Calculated properties

## RbAmTe₂ (#166)
r2SCAN+rVV10 results
unsigned on-site spin magnetic moment (Am, w/ SOC): 6.00 Bohr magnetons
unsigned on-site spin magnetic moment (Te, w/ SOC): 0.14 Bohr magnetons
total spin magnetic moment with spin-orbit coupling: 5.89 μB per formula unit

## NaAgPuBr₆ (#163)
r2SCAN+rVV10 results
unsigned on-site spin magnetic moment (Pu, w/ SOC): 3.85 Bohr magnetons
total spin magnetic moment with spin-orbit coupling: 3.87 μB per formula unit

## KMgPuBr₆ (#163)
r2SCAN+rVV10 results
unsigned on-site spin magnetic moment (Pu, w/ SOC): 4.64 Bohr magnetons
total spin magnetic moment with spin-orbit coupling: 4.86 μB per formula unit

## IrWO₆ (#14)
r2SCAN results
unsigned on-site spin magnetic moment (Ir, w/ SOC): 0.55 Bohr magnetons

## Ti3WMn2 (P4/mmm)
r2SCAN results
unsigned on-site spin magnetic moment (Mn, w/ SOC): 3.16 Bohr magnetons

## FeAt₂ (#72)
r2SCAN+rVV10 results
unsigned on-site spin magnetic moment (Fe, w/ SOC): 3.36 Bohr magnetons

## SrHgUBr6 (P-31c)
r2SCAN+rVV10 results
unsigned on-site spin magnetic moment (U, w/ SOC): 1.82 Bohr magnetons
total spin magnetic moment with spin-orbit coupling: 1.88 μB per formula unit

## Cd3Mn2Te5 (I-4m2)
r2SCAN+rVV10 results
unsigned on-site spin magnetic moment (Mn, w/ SOC): 4.34 Bohr magnetons

## Tl₂NpO₂Cl₄ (#12)
r2SCAN+U results
unsigned on-site spin magnetic moment (Np, w/ SOC): 0.74 Bohr magnetons
total spin magnetic moment with spin-orbit coupling: 0.92 μB per formula unit

## CrSbO₂F₆ (#2)
r2SCAN+U+rVV10 results
unsigned on-site spin magnetic moment (Cr, w/ SOC): 0.80 Bohr magnetons

## Ag₂PtO₄ (#12)
r2SCAN results
unsigned on-site spin magnetic moment (Ag, w/ SOC): 0.21 Bohr magnetons
unsigned on-site spin magnetic moment (Pt, w/ SOC): 0.33 Bohr magnetons
total spin magnetic moment with spin-orbit coupling: 1.93 μB per formula unit

## Cr₄USe₈ (#166)
r2SCAN results
unsigned on-site spin magnetic moment (U, w/ SOC): 1.97 Bohr magnetons
total spin magnetic moment with spin-orbit coupling: 13.90 μB per formula unit

## Fr2AgAmI6 (Fm-3m)
r2SCAN+rVV10 results
unsigned on-site spin magnetic moment (Am, w/ SOC): 5.93 Bohr magnetons
total spin magnetic moment with spin-orbit coupling: 5.89 μB per formula unit

## URuH₆ (#166)
r2SCAN results
unsigned on-site spin magnetic moment (U, w/ SOC): 1.70 Bohr magnetons
total spin magnetic moment with spin-orbit coupling: 1.91 μB per formula unit

## CrSnTe₃ (#11)
r2SCAN+rVV10 results
unsigned on-site spin magnetic moment (Cr, w/ SOC): 3.19 Bohr magnetons
unsigned on-site spin magnetic moment (Te, w/ SOC): 0.12 Bohr magnetons
total spin magnetic moment with spin-orbit coupling: 2.93 μB per formula unit

## K₂Ag₂NpTe₄ (#12)
r2SCAN+rVV10 results
unsigned on-site spin magnetic moment (Np, w/ SOC): 3.17 Bohr magnetons

## Th₃Co₃Sb₄ (#220)
r2SCAN results
unsigned on-site spin magnetic moment (Co, w/ SOC): 1.06 Bohr magnetons
total spin magnetic moment with spin-orbit coupling: 2.96 μB per formula unit

## NpTiCl₆ (#12)
r2SCAN+U+rVV10 results
unsigned on-site spin magnetic moment (Np, w/ SOC): 3.47 Bohr magnetons
unsigned on-site spin magnetic moment (Ti, w/ SOC): 0.90 Bohr magnetons
total spin magnetic moment with spin-orbit coupling: 4.88 μB per formula unit

## Cs₃Ca₂USe₆ (#12)
r2SCAN+rVV10 results
unsigned on-site spin magnetic moment (U, w/ SOC): 1.22 Bohr magnetons

## Y₆AmO₁₂ (#148)
r2SCAN results
unsigned on-site spin magnetic moment (Am, w/ SOC): 3.01 Bohr magnetons
total spin magnetic moment with spin-orbit coupling: 2.86 μB per formula unit

## diuranium oxide phosphate (#64)
r2SCAN+U results
unsigned on-site spin magnetic moment (U, w/ SOC): 1.50 Bohr magnetons

## KTl₂UCl₆ (#12)
r2SCAN+U results
unsigned on-site spin magnetic moment (U, w/ SOC): 2.60 Bohr magnetons
total spin magnetic moment with spin-orbit coupling: 2.90 μB per formula unit

## ScTaRuIr (#216)
r2SCAN results
unsigned on-site spin magnetic moment (Ru, w/ SOC): 0.46 Bohr magnetons
unsigned on-site spin magnetic moment (Ir, w/ SOC): 0.22 Bohr magnetons
total spin magnetic moment with spin-orbit coupling: 0.55 μB per formula unit

## PuF3 (P63/mmc)
r2SCAN+U results
unsigned on-site spin magnetic moment (Pu, w/ SOC): 4.32 Bohr magnetons
total spin magnetic moment with spin-orbit coupling: 4.85 μB per formula unit